Within r²SCAN, B on Si's site next to Bi on Si's site in diamond cubic Si [Fd-3m] (charge 0, C3v symmetry) is found to have a mean distance from B to 3 Si neighbours (for the defect's B, 64-site cell, one k-point) of 2.067 Å and a net spin moment of 0 μB.